First-principles data

When InGa3AlN5 (#44) is calculated with r²SCAN, the lowest q = 0 optical phonon frequency ν_opt (minus sign if imaginary) is 100.7 cm-1, the average κL at 300 K is 73.58 W m-1 K-1 and the κl,avg (300 K, no isotope scattering) is 79.28 W m-1 K-1.
We ran r2SCAN+D4 on ordered InAs0.25P0.75 (#8) and found that its hole effective mass mh* harmonically averaged over directions is 0.171 m₀.
When Ti4ZnSiC2 (#187) is calculated with r²SCAN, the electron-phonon resistivity at 300 K is 27.1 μΩ·cm.
When CuZn2AlS4 (#121) is calculated with PBEsol, the hole effective mass mh* harmonically averaged over directions is 0.570 m₀, the isotropic shear modulus μ (Hill approximation) is 35.42 GPa, the Hill Young's modulus EH is 93.23 GPa, the c11 is 112.9 GPa and the c12 is 68.80 GPa.
We ran PBEsol on BaMgAg2Si (#119) (constrained to the BaMgAg2Al lattice) and found that its ρ0λ along c is 29.98 10⁻¹⁶ Ω m².
We ran HSE06 on Z-phase TaCrN and found that its V/N is 10.9 Å^3/atom.
We ran SevenNet-0 (machine-learned potential) on Mo3Co2Ni (#187) and found that its lowest q = 0 optical phonon frequency ν_opt (minus sign if imaginary) is 59.45 cm-1.
We ran r²SCAN on BaSrScSbO6 (#8) and found that its theoretical bandgap energy is 4.37 eV.
We ran r²SCAN on Ba2Rh2Si3Ge3 (#5) (uniaxial [001] strain of -0.75%) (remark: without LO-TO splitting) and found that its maximum zone-center phonon frequency (no LO-TO splitting) is 333 cm-1.
When RbSnAlF6 (#1) is calculated with r²SCAN (remark: doubtful: this method may have relaxed the cell to another structure than the given one), the heat of formation is -3.21 eV atom⁻¹.
We ran PBEsol on CaGa3Al (I4mm) (at 2 GPa) and found that its V/N is 19.3 Å^3/atom.
We ran PBEsol+U on NaCd2GaO4 (I-42m) and found that its V/N is 14.5 Å^3/atom.
When BaMg2PtSi (#107) is calculated with PBEsol, the electronic density of states near the Fermi level (within about 0.2 eV) is 0.468 states/eV per atom, the isotropic shear modulus μ (Hill approximation) is 25.52 GPa, the Hill Young's modulus EH is 66.96 GPa, the c11 is 100.5 GPa, the c12 is 21.98 GPa and the c13 is 49.20 GPa.
We ran PBEsol on BaAgC2 (#123) (remark: without LO-TO splitting) and found that its maximum zone-center phonon frequency (no LO-TO splitting) is 599 cm-1.
We ran HISS on BaSrTi2N4 (#82) (remark: doubtful: it includes the strain energy of another functional's geometry) and found that its mixing enthalpy with respect to I-42d BaTiN2 and I-42d SrTiN2 is 14.69 meV per atom.
When GeGa2O4 (#40) is calculated with WC, the theoretical bandgap energy is 3.33 eV.